Computed values

GGA-PBE gives the (11$\bar{2}$0) facet of ZnSiN$_{2}$ (zinc silicon nitride) [R3m] (film thickness 6.1 Å) (remark: doubtful: it includes the strain energy of another functional's geometry) a surface energy σ of 1.00 J/m^2.
CHGNet 0.3.0 (machine-learned potential) gives the (110) facet of Fe (elemental iron) [Fm$\bar{3}$m] (film thickness 7.2 Å) a surface energy σ of 1.78 J/m^2. In the lab, Fe (phase not stated) shows a mean surface energy of 2 J/m² (at elevated temperature).
PET-OMAD-S (machine-learned potential) gives the (010) surface of KCdCl3 [Pnma] (8.1 Å film) a surface energy σ of 0.23 J/m^2.
GGA-PBE predicts that the (100) surface of tetragonal YOCl [P4/nmm] (9.8 Å film) has a surface energy σ of 0.71 J/m^2.
r²SCAN predicts that the (111) facet of L12 cerium trialuminide (film thickness 14.9 Å) has a surface energy σ of 1.21 J/m^2.
rev-vdW-DF2 predicts that the (11$\bar{2}$0) facet of MoSiC$_{2}$ [P6$_{3}$mc] (film thickness 6.2 Å) (remark: doubtful: it includes the strain energy of another functional's geometry) has a surface energy σ of 2.10 J/m^2.
PET-MAD-S 1.6 (machine-learned potential) predicts that the (11$\bar{2}$0) facet of AgAl [P$\bar{6}$m2] (film thickness 10.2 Å) has a surface energy σ of 1.05 J/m^2.
GGA-PBE predicts that the (010) facet of TaNbW$_{2}$Mo$_{2}$ [Amm2] (film thickness 9.0 Å) (remark: doubtful: it includes the strain energy of another functional's geometry) has a surface energy σ of 2.74 J/m^2.
GGA-PBE predicts that the (111) facet of GdTl$_{3}$ [Pm$\bar{3}$m] (film thickness 5.5 Å) has a surface energy σ of 0.54 J/m^2.
GGA-PBE predicts that the (110) facet of rock-salt scandium(III) nitride (film thickness 9.6 Å) has a surface energy σ of 2.59 J/m^2.
WC gives the (100) facet of Hg$_{5}$S$_{4}$Se [I$\bar{4}$m2] (film thickness 4.2 Å) (remark: doubtful: it includes the strain energy of another functional's geometry) a surface energy σ of 0.25 J/m^2.
r²SCAN gives the (010) facet of PdNiGe [Amm2] (film thickness 5.5 Å) (remark: doubtful: it includes the strain energy of another functional's geometry) a surface energy σ of 1.71 J/m^2.
GGA-PBE gives the (010) facet of TiNbO$_{4}$ [Cmmm] (film thickness 6.8 Å) a surface energy σ of 0.46 J/m^2.
PET-OMat-S (machine-learned potential) gives the (100) facet of TaMo [Cmmm] (film thickness 8.0 Å) a surface energy σ of 3.03 J/m^2.
r²SCAN predicts that the (10$\bar{1}$0) facet of TiCrP [P$\bar{6}$2m] (film thickness 11.1 Å) (remark: doubtful: it includes the strain energy of another functional's geometry) has a surface energy σ of 2.66 J/m^2.
GGA-PBE gives the (010) facet of ZrTiN$_{2}$O [Cc] (film thickness 5.4 Å) a surface energy σ of 1.21 J/m^2.
GGA-PBE gives the (001) facet of θ-aluminum(III) oxide [C2/m] (film thickness 22.0 Å) a surface energy σ of 1.41 J/m^2. In the lab, Al2O3 (phase not stated) shows a mean surface energy of 0.905 J/m² (polycrystal).
r²SCAN+D4 gives the (11$\bar{2}$0) facet of NaBiSSe [R3m] (film thickness 8.2 Å) (remark: doubtful: it includes the strain energy of another functional's geometry) a surface energy σ of 0.50 J/m^2.
r²SCAN predicts that the (10$\bar{1}$0) facet of NaHg$_{2}$ [P6/mmm] (film thickness 9.0 Å) (remark: doubtful: it includes the strain energy of another functional's geometry) has a surface energy σ of 0.51 J/m^2.
GGA-PBEsol predicts that the (10$\bar{1}$0) facet of Mg$_{2}$Sc [P6$_{3}$/mmc] (film thickness 5.5 Å) has a surface energy σ of 0.92 J/m^2.
PET-OMat-S (machine-learned potential) predicts that the (001) surface of Co2GeSi [P21] (9.1 Å film) has a surface energy σ of 1.74 J/m^2.
DFT-LDA predicts that the (10$\bar{1}$0) facet of Sc$_{2}$Pb [P6$_{3}$/mmc] (film thickness 13.3 Å) (remark: doubtful: it includes the strain energy of another functional's geometry) has a surface energy σ of 1.33 J/m^2.
PET-MAD-S 1.6 (machine-learned potential) predicts that the (001) facet of rock-salt calcium monoselenide (film thickness 14.7 Å) has a surface energy σ of 0.44 J/m^2.
r²SCAN gives the (11$\bar{2}$0) facet of Pb$_{5}$S$_{3}$Se$_{2}$ [R$\bar{3}$m] (film thickness 8.5 Å) (remark: doubtful: it includes the strain energy of another functional's geometry) a surface energy σ of 0.32 J/m^2.